Calculated properties

DFT (PBEsol) gives Ba6Sr5CaMg4 [C2/m] (-1% biaxial strain in the (010) plane) (remark: doubtful) an energy relative to the unstrained cell of 0.380 meV/atom.

EAM (force field) predicts that TiCu2Al [P63/mmc] (-0.75% biaxial strain in the (0001) plane) has an energy relative to the unstrained cell of 0.852 meV/atom and a mean in-plane stress, positive in tension of -1.232 GPa.

PET-OMat-S (machine-learned potential) gives CrPt12Zn3 [P4/mmm] (-1% biaxial strain in the (001) plane) an energy relative to the unstrained cell of 1.850 meV/atom and a mean in-plane stress, positive in tension of -2.083 GPa.

DFT (LDA) predicts that wurtzite InAs [P63mc] (+2% uniaxial strain along [0001]) has an energy relative to the unstrained cell of 3.440 meV/atom and a uniaxial stress, positive in tension of 1.970 GPa.

MACE-MPA-0 (machine-learned potential) gives Ba₃FeMn₂O₉ [#156] (biaxially strained by +1.5% in the (0001) plane, cell otherwise fixed) (remark: doubtful) an energy relative to the unstrained cell of 4.929 meV/atom and a mean in-plane stress, positive in tension of 3.875 GPa.

DFT (LDA) gives Ba₂Br₂MgS₂ [#139] (+1.2% biaxial strain parallel to (001)) an energy relative to the unstrained cell of 2.148 meV/atom and a mean in-plane stress, positive in tension of 1.100 GPa.

rev-vdW-DF2 predicts that S₂Sn [#166] (under uniaxial strain of -2.4% in the [11̄00] direction) has an energy relative to the unstrained cell of 4.854 meV/atom and a uniaxial stress, positive in tension of -2.700 GPa.

MACE-MPA-0 (machine-learned potential) predicts that Al₂BaO₄ [#182] (+2.4% biaxial strain parallel to (0001)) has an energy relative to the unstrained cell of 9.724 meV/atom and a mean in-plane stress, positive in tension of 4.050 GPa.

DFT (PBEsol) gives Br₄Fr₃K [#65] (under uniaxial strain of +1.5% in the [010] direction) an energy relative to the unstrained cell of 0.804 meV/atom and a uniaxial stress, positive in tension of 0.398 GPa.

DFT (PBEsol) gives A15 Nb₃Si [#223] (+2.4% [001] uniaxial strain, lateral dimensions fixed) (remark: doubtful) an energy relative to the unstrained cell of 8.485 meV/atom.

DFT (r2SCAN) predicts that Hg₄SSe₂Te [#160] (-1.5% biaxial strain parallel to (101̄0)) has an energy relative to the unstrained cell of 2.573 meV/atom and a mean in-plane stress, positive in tension of -0.932 GPa.

DFT (r2SCAN) predicts that A15 SnV₃ (biaxially strained by -1.5% in the (111) plane, cell otherwise fixed) has an energy relative to the unstrained cell of 8.113 meV/atom and a mean in-plane stress, positive in tension of -5.824 GPa.

MACE-MPA-0 (machine-learned potential) predicts that AgAsLi₂S₃Se [#8] (-1.2% biaxial strain parallel to (100)) has an energy relative to the unstrained cell of 1.137 meV/atom and a mean in-plane stress, positive in tension of -0.682 GPa.

PET-MAD-S 1.6+D3(BJ) (machine-learned potential) gives AsB₂Bi [#160] (under uniaxial strain of +2% in the [112̄0] direction) an energy relative to the unstrained cell of 4.060 meV/atom and a uniaxial stress, positive in tension of 3.860 GPa.

CHGNet 0.3.0 (machine-learned potential) gives A15 SiV₃ (under uniaxial strain of +1% in the [110] direction) an energy relative to the unstrained cell of 0.491 meV/atom and a uniaxial stress, positive in tension of 1.385 GPa.

optB88-vdW predicts that tetragonal O₄SrW (under uniaxial strain of +1.5% in the [110] direction) has an energy relative to the unstrained cell of 1.068 meV/atom and a uniaxial stress, positive in tension of 1.481 GPa.

MACE-MPA-0 (machine-learned potential) predicts that infinite-layer CuO₂Sr (-2.4% biaxial strain parallel to (100)) has an energy relative to the unstrained cell of 10.16 meV/atom and a mean in-plane stress, positive in tension of -5.273 GPa.

r2SCAN+rVV10 predicts that O1-NiO₂ [#164] (under uniaxial strain of -0.8% in the [11̄00] direction) has an energy relative to the unstrained cell of 0.737 meV/atom and a uniaxial stress, positive in tension of -2.893 GPa.

PET-OMAD-S (machine-learned potential) predicts that wurtzite GaP [P63mc] (+1.5% shear strain between [1-100] and [0001]) has an energy relative to the unstrained cell of 0.576 meV/atom and a shear stress of 0.585 GPa.

DFT (PBEsol) gives MgHg3S4 [R3m] (+4.5% biaxial strain in the (11-20) plane) an energy relative to the unstrained cell of 26.21 meV/atom and a mean in-plane stress, positive in tension of 3.807 GPa.

PET-OMat-S (machine-learned potential) predicts that Au3Cd [I4/mmm] (+2% uniaxial strain along [110], other dimensions held) has an energy relative to the unstrained cell of 2.937 meV/atom and a uniaxial stress, positive in tension of 2.406 GPa.

r2SCAN+D3(BJ) gives C₄H₁₆Cl₆N₂Pt [#71] (under uniaxial strain of -1.6% in the [100] direction) an energy relative to the unstrained cell of 0.224 meV/atom and a uniaxial stress, positive in tension of -0.342 GPa.

rev-vdW-DF2 predicts that MoNbTe₄ [#164] (+2% biaxial strain parallel to (0001)) (remark: doubtful: two programs disagree under rev-vdW-DF2) has an energy relative to the unstrained cell of 7.976 meV/atom.

SevenNet-l3i5 (machine-learned potential) predicts that GaPtTi₄ [#97] (+2.4% biaxial strain parallel to (110)) has an energy relative to the unstrained cell of -0.348 meV/atom and a mean in-plane stress, positive in tension of 0.352 GPa.